Calculated properties

- TiTa4 (R-3m, rhombohedral): r2SCAN (ρλ)_c 6.342 10⁻¹⁶ Ω m²
- CaPdPtGe2 (I-4m2): PBEsol (ρλ)_c 12.87 10⁻¹⁶ Ω m²
- ZrPdAg (P4/nmm, tetragonal): r2SCAN (ρλ)_c 23.90 10⁻¹⁶ Ω m²
- CaIn2GaAl (I-4m2, tetragonal): r2SCAN (ρλ)_c 64.99 10⁻¹⁶ Ω m²
- AgTi5 (P-6m2, hexagonal): r2SCAN (remark: doubtful) (ρλ)_c 57.06 10⁻¹⁶ Ω m²
- CdTi2Mo (P4/mmm), on the lattice of MgTi2Mo: PBEsol (ρλ)_c 10.84 10⁻¹⁶ Ω m²
- Hf2NiGa (P4/mmm, tetragonal): r2SCAN (remark: doubtful: two programs disagree under PBEsol) (ρλ)_c 11.58 10⁻¹⁶ Ω m²
- MgZrAg (P4/nmm, tetragonal): PBEsol (ρλ)_c 17.36 10⁻¹⁶ Ω m²
- SrAl4 (I4/mmm, tetragonal), at the lattice parameters of SrMg4: PBEsol (ρλ)_c 9.337 10⁻¹⁶ Ω m²
- NbNi2Si2 (I4/mmm, tetragonal): r2SCAN (ρλ)_c 12.08 10⁻¹⁶ Ω m²
- Pd3Si2 (P-3m1, trigonal): r2SCAN (ρλ)_c 8.673 10⁻¹⁶ Ω m²
- CuAuSn (P4/nmm, tetragonal): PBEsol (ρλ)_c 10.09 10⁻¹⁶ Ω m²
- Au2Pd2SnSb (R3m, rhombohedral): PBEsol (ρλ)_c 22.36 10⁻¹⁶ Ω m²
- PtNiCu2 (P4/mmm, tetragonal): r2SCAN (ρλ)_c 10.08 10⁻¹⁶ Ω m²
- In2Pd3Zn (P4/mmm, tetragonal): r2SCAN (ρλ)_c 12.23 10⁻¹⁶ Ω m²
- LaY4Cd (P4/mmm): r2SCAN (ρλ)_c 28.00 10⁻¹⁶ Ω m²
- SrMgAg2Ga2 (P-3m1, trigonal): PBEsol (ρλ)_c 32.68 10⁻¹⁶ Ω m²
- Lu3C2 (P-3m1, trigonal), at the lattice parameters of Y3C2: r2SCAN (remark: doubtful: two programs disagree under PBEsol) (ρλ)_c 1886 10⁻¹⁶ Ω m²
- Zr2CO (R3m, rhombohedral): r2SCAN (ρλ)_c 71.04 10⁻¹⁶ Ω m²
- VTaSi (P4/nmm, tetragonal): r2SCAN (ρλ)_c 21.55 10⁻¹⁶ Ω m²
- CaCuGa2Ge (I4mm, tetragonal): r2SCAN (ρλ)_c 57.59 10⁻¹⁶ Ω m²
- Al2Ni3As (R-3m): PBEsol (ρλ)_c 10.07 10⁻¹⁶ Ω m², Poisson's ratio (Hill) 0.334, longitudinal sound velocity vl (polycrystalline) 6.048 km/s, speed of sound (shear waves, polycrystal) 3.022 km/s, Debye temperature ΘD from the average sound velocity 434.7 K
- YZrB4 (P6/mmm, hexagonal): r2SCAN+rVV10 (ρλ)_c 15.95 10⁻¹⁶ Ω m²
- RhPt (P4/mmm): LDA (ρλ)_c 3.045 10⁻¹⁶ Ω m²